First-principles data

* clean Ru(0001) surface, reaction Ru(dmbd)(CO)3 → Ru(dmbd)(CO)2* + CO* (Ru(dmbd)(CO)3 = tricarbonyl(2,3-dimethylbutadiene)ruthenium) at a full inhibitor layer of trimethoxy(propyl)silane (bound by Si(nPr)(OMe)3 → SiC6H15O3* + ½ H2; 1.9 per nm²), less one molecule per cell,, in-plane cell area 1.57 nm², pressure of the gas 10 Pa: transition-state theory on optB88-vdW//r²SCAN+rVV10 (remark: not checked against measurements; from a constrained structure, not a true saddle; with estimated vibrations) base-10 logarithm of the per-site net rate in s⁻¹ at 150 °C, assuming no competing reactions 4.2, base-10 logarithm of the per-site net rate in s⁻¹ at 250 °C, assuming no competing reactions 4.1, base-10 logarithm of the per-site net rate in s⁻¹ at 350 °C, assuming no competing reactions 4.1
* a-SiO2 with a surface OH coverage of 4.1 per nm², reaction C5H15N2OSi* + H* → C5H16N2OSi at a full inhibitor layer of tris(dimethylamino)(methyl)silane (bound by SiMe(NMe2)3 + H* → SiC5H15N2* + C2H7N; 1.4 per nm²), 1.45 nm² supercell: transition-state theory on r²SCAN+rVV10 (remark: this method missed its lab check on layers' densities and losses; no saddle was found; one patch of a glass that a learned potential made; the slab has a lower form; with estimated vibrations) base-10 logarithm of the per-site net rate in s⁻¹ at 150 °C, assuming no competing reactions -39.4, base-10 logarithm of the per-site net rate in s⁻¹ at 250 °C, assuming no competing reactions -28.1, base-10 logarithm of the per-site net rate in s⁻¹ at 350 °C, assuming no competing reactions -20.4, base-10 logarithm of the per-site net rate in s⁻¹ at 450 °C, assuming no competing reactions -14.8
* a-Si3N4 with 4.3 NH2/nm² and 4.3 NH/nm², reaction [C5H7O2]* + Ru(dmpd)2 → dmpd* + [C5H7O2]Ru(dmpd) (Ru(dmpd)2 = bis(2,4-dimethylpentadienyl)ruthenium) at a full inhibitor layer of acetylacetone (enol) (bound by Hacac + NH2* → C5H7O2* + NH3; 3.4 per nm²), in-plane cell area 1.16 nm², pressure of the gas 10 Pa: transition-state theory on ωB97M-V//r²SCAN+rVV10 (remark: not checked against measurements; from a constrained structure, not a true saddle; its edge-sharing tetrahedra may be unusually reactive; one patch of a glass that a learned potential made; the final products' energy is unknown; the slab has a lower form; with estimated vibrations) base-10 logarithm of the per-site net rate in s⁻¹ at 150 °C, assuming no competing reactions -87.6, base-10 logarithm of the per-site net rate in s⁻¹ at 250 °C, assuming no competing reactions -71.3, base-10 logarithm of the per-site net rate in s⁻¹ at 350 °C, assuming no competing reactions -60.2
* amorphous HfO2 with 6.7 OH per nm², reaction MoCl5 → MoCl4* + Cl* at a full inhibitor layer of acetic acid (bound by AcOH + OH* → C2H3O2* + H2O; 6.7 per nm²), 1.19 nm² cell, gas at 10 Pa: transition-state theory on HSE06-D3(BJ)//r²SCAN+rVV10 (remark: not checked against measurements; from a constrained structure, not a true saddle; one patch of a glass that a learned potential made; the final products' energy is unknown; with estimated vibrations) base-10 logarithm of the per-site net rate in s⁻¹ at 250 °C, assuming no competing reactions -40.5, base-10 logarithm of the per-site net rate in s⁻¹ at 400 °C, assuming no competing reactions -31.9, base-10 logarithm of the per-site net rate in s⁻¹ at 550 °C, assuming no competing reactions -26.4
* amorphous Al2O3 with 7.2 OH per nm², reaction O-H* + MoCl5 → O-MoCl4* + HCl at a full inhibitor layer of CF3C2H4SH (bound by CF3C2H4SH + OH* → C3H4SF3* + H2O; 2.7 per nm²), less one molecule per cell,, 1.11 nm² cell, gas at 10 Pa: transition-state theory on r²SCAN+rVV10 (remark: not checked against measurements; an unconfirmed saddle; one patch of a glass that a learned potential made; the slab has a lower form; with estimated vibrations) base-10 logarithm of the per-site net rate in s⁻¹ at 250 °C, assuming no competing reactions -1.5, base-10 logarithm of the per-site net rate in s⁻¹ at 400 °C, assuming no competing reactions 0.2, base-10 logarithm of the per-site net rate in s⁻¹ at 550 °C, assuming no competing reactions -0.2
* Cu2O(100) with 5.6 bridging OH per 100 Å² (model for the native oxide on copper), reaction Ru(tmm)(CO)3 → Ru(tmm)(CO)2* + CO (Ru(tmm)(CO)3 = tricarbonyl(trimethylenemethane)ruthenium) at a full inhibitor layer of acetylacetone (enol) (bound by Hacac + OH* → C5H7O2* + H2O; 2.8 per nm²), in-plane cell area 1.43 nm², pressure of the gas 10 Pa: transition-state theory on HSE06-D3(BJ)//r²SCAN+rVV10 (remark: not checked against measurements; a higher saddle may lie on the way; from a constrained structure, not a true saddle; the constraint may raise the top; with estimated vibrations) base-10 logarithm of the per-site net rate in s⁻¹ at 150 °C, assuming no competing reactions -35.7, base-10 logarithm of the per-site net rate in s⁻¹ at 250 °C, assuming no competing reactions -29.2, base-10 logarithm of the per-site net rate in s⁻¹ at 350 °C, assuming no competing reactions -24.7
* clean Mo(110) surface, reaction SiH2(NEt2)2 → C8H21N2Si* + H* (by C-H scission; SiH2(NEt2)2 = bis(diethylamino)silane) at a full inhibitor layer of butanethiol (bound by BuSH → C4H9S* + ½ H2; 5.9 per nm²), in-plane cell area 1.54 nm², pressure of the gas 10 Pa: transition-state theory on rev-vdW-DF2//r²SCAN+rVV10 (remark: not checked against measurements; from a constrained structure, not a true saddle; the final products' energy is unknown; with estimated vibrations) base-10 logarithm of the per-site net rate in s⁻¹ at 150 °C, assuming no competing reactions -58.7, base-10 logarithm of the per-site net rate in s⁻¹ at 250 °C, assuming no competing reactions -48.1, base-10 logarithm of the per-site net rate in s⁻¹ at 350 °C, assuming no competing reactions -40.9
* hydrogen-terminated silicon (110) surface with one H atom on each topmost Si, reaction SiH3Me → SiH2Me* + H* (opening one of the surface's Si-Si bonds; SiH3Me = methylsilane), in-plane cell area 1.25 nm², pressure of the gas 10 Pa: transition-state theory on ωB97M-V//r²SCAN+rVV10 (remark: r2SCAN+rVV10 missed its lab check on sticking probabilities; the product can fall back, so it assumes a further step that takes 1 s; with estimated vibrations) base-10 logarithm of the per-site net rate in s⁻¹ at 150 °C, assuming no competing reactions -31.0, base-10 logarithm of the per-site net rate in s⁻¹ at 250 °C, assuming no competing reactions -24.8, base-10 logarithm of the per-site net rate in s⁻¹ at 350 °C, assuming no competing reactions -20.6, base-10 logarithm of the per-site net rate in s⁻¹ at 450 °C, assuming no competing reactions -17.9
* amorphous WO3 with 4.1 OH per nm² (a model of tungsten's native oxide), reaction Ru(C6H6)(chd) → C12H13Ru* + H* (by C-H scission; Ru(C6H6)(chd) = (benzene)(1,3-cyclohexadiene)ruthenium), 1.46 nm² cell, gas at 10 Pa: transition-state theory on r²SCAN+rVV10 (remark: this method missed its lab check on sticking probabilities; a lower path may exist; one patch of a glass that a learned potential made; the product can fall back, so it assumes a further step that takes 1 s; with estimated vibrations) base-10 logarithm of the per-site net rate in s⁻¹ at 150 °C, assuming no competing reactions -16.6, base-10 logarithm of the per-site net rate in s⁻¹ at 250 °C, assuming no competing reactions -16.4, base-10 logarithm of the per-site net rate in s⁻¹ at 350 °C, assuming no competing reactions -16.2, base-10 logarithm of the per-site net rate in s⁻¹ at 450 °C, assuming no competing reactions -16.1
* bare TiN(100), reaction [C5H7O2]* + Zr(NMe2)4 → NMe2* + [C5H7O2]Zr(NMe2)3* (Zr(NMe2)4 = tetrakis(dimethylamido)zirconium) at a full inhibitor layer of acetylacetone (enol) (bound by Hacac → C5H7O2* + ½ H2; 3.4 per nm²), less one molecule per cell,, 1.78 nm² cell, gas at 10 Pa: transition-state theory on r²SCAN+rVV10 (remark: not checked against measurements; other bonds change too; the product can fall back, so it assumes a further step that takes 1 s; with estimated vibrations) base-10 logarithm of the per-site net rate in s⁻¹ at 150 °C, assuming no competing reactions -14.1, base-10 logarithm of the per-site net rate in s⁻¹ at 250 °C, assuming no competing reactions -15.3, base-10 logarithm of the per-site net rate in s⁻¹ at 350 °C, assuming no competing reactions -16.2
* bare Cu(111), reaction RuO4 → RuO3* + O*, 0.88 nm² cell, gas at 10 Pa: transition-state theory on r²SCAN+rVV10 (remark: this method missed its lab check on sticking probabilities; a higher saddle may lie on the way; the product can fall back, so it assumes a further step that takes 1 s) base-10 logarithm of the per-site net rate in s⁻¹ at 150 °C, assuming no competing reactions -3.0, base-10 logarithm of the per-site net rate in s⁻¹ at 250 °C, assuming no competing reactions -2.3, base-10 logarithm of the per-site net rate in s⁻¹ at 350 °C, assuming no competing reactions -1.9, base-10 logarithm of the per-site net rate in s⁻¹ at 450 °C, assuming no competing reactions -1.5
* clean W(110) surface, reaction Hf(NMe2)4 → Hf(NMe2)3* + NMe2* (Hf(NMe2)4 = tetrakis(dimethylamido)hafnium) at a full inhibitor layer of trimethoxy(phenyl)silane (bound by SiPh(OMe)3 → SiC9H13O3* + ½ H2; 1.3 per nm²), in-plane cell area 1.48 nm², pressure of the gas 10 Pa: transition-state theory on optB88-vdW//r²SCAN+rVV10 (remark: not checked against measurements; the product can fall back, so it assumes a further step that takes 1 s; with estimated vibrations) base-10 logarithm of the per-site net rate in s⁻¹ at 150 °C, assuming no competing reactions -5.9, base-10 logarithm of the per-site net rate in s⁻¹ at 250 °C, assuming no competing reactions -7.9, base-10 logarithm of the per-site net rate in s⁻¹ at 350 °C, assuming no competing reactions -9.8
* hydroxylated m-ZrO2(-111) with 4.5 bridging OH/nm², reaction C4H10O3P* + H2 → BuPO3H2 + H* at a full inhibitor layer of butylphosphonic acid (bound by BuPO3H2 + OH* → PC4H10O3* + H2O; 4.5 per nm²), in-plane cell area 1.33 nm², pressure of the gas 10 Pa: transition-state theory on ωB97M-V//r²SCAN+rVV10 (remark: r2SCAN+rVV10 missed its lab check on layers' densities and losses; an unconfirmed saddle; other bonds change too; the reference surface relaxed to a lower form; the saddle may be that of another motion; with estimated vibrations) base-10 logarithm of the per-site net rate in s⁻¹ at 150 °C, assuming no competing reactions -33.3, base-10 logarithm of the per-site net rate in s⁻¹ at 250 °C, assuming no competing reactions -26.3, base-10 logarithm of the per-site net rate in s⁻¹ at 350 °C, assuming no competing reactions -21.6, base-10 logarithm of the per-site net rate in s⁻¹ at 450 °C, assuming no competing reactions -18.2
* bare Co(0001), reaction Mo(MeCp)(CO)2(NO) → Mo(MeCp)(CO)2* + NO* (Mo(MeCp)(CO)2(NO) = dicarbonyl(methylcyclopentadienyl)(nitrosyl)molybdenum), 0.84 nm² cell, gas at 10 Pa: transition-state theory on r²SCAN+rVV10 (remark: this method missed its lab check on sticking probabilities; a higher saddle may lie on the way; other bonds change too; the product can fall back, so it assumes a further step that takes 1 s; with estimated vibrations) base-10 logarithm of the per-site net rate in s⁻¹ at 150 °C, assuming no competing reactions 0.5, base-10 logarithm of the per-site net rate in s⁻¹ at 250 °C, assuming no competing reactions 0.6, base-10 logarithm of the per-site net rate in s⁻¹ at 350 °C, assuming no competing reactions 0.6, base-10 logarithm of the per-site net rate in s⁻¹ at 450 °C, assuming no competing reactions 0.6